We ran DFT (r2SCAN) on NaBaTiBiO6 (F-43m) and found that its conduction-band effective mass is 0.35 m_e.

We ran TASK on Cd2WMoO8 (P2) (ε_[001] = +2.4%, uniaxial) (remark: doubtful: the k-points may have missed a band edge, or a crossing of bands) and found that its conduction-band effective mass is 2.05 m_e.

When ordered In0.75Ga0.25S (P3m1) is calculated with PBE+D3(BJ), the conduction-band effective mass is 0.15 m_e.

When CdZn5O6 (Pmm2) (+2.4% biaxial strain parallel to (001)) is calculated with DFT (PBEsol), the conduction-band effective mass is 0.09 m_e.

We ran PW91 on zinc-blende aluminum phosphide (F-43m) and found that its conduction-band effective mass is 0.33 m_e.

When strontium cyanamide (R-3m) (keeping the CaCN2 lattice) is calculated with TASK, the conduction-band effective mass is 0.70 m_e.

When Hf2SnSiO8 (Imm2) is calculated with DFT (PBEsol), the conduction-band effective mass is 0.38 m_e.

When W3MoSe6Te2 (P3m1) (-0.75% biaxial strain parallel to (0001)) is calculated with DFT-LDA, the conduction-band effective mass is 0.50 m_e.

We ran DFT (PBEsol) on ordered Hf0.5Ti0.5S2 (P-4m2) (remark: doubtful: the gap is so narrow that the bands may be inverted) and found that its conduction-band effective mass is 0.10 m_e.

When Sc2Ti2O7 (Fd-3m) is calculated with MS2, the conduction-band effective mass is 1.10 m_e.

We ran DFT (PBE) on sodium silicide (C2/c) (+1.6% biaxial strain parallel to (001)) and found that its conduction-band effective mass is 0.29 m_e.

When Y2Si3O9 (P63/mcm) is calculated with DFT (PBE), the conduction-band effective mass is 0.62 m_e.